{"formula": "wurtzite BeO", "sg": "P6_3mc", "case": "vacancy-mediated C diffusion on the O sublattice, q=-2", "xc": "DFT-r2SCAN", "remark": "only the highest hops were relaxed with spin polarisation", "migration barrier (at least along [1 0 0]) [eV]": 5.29}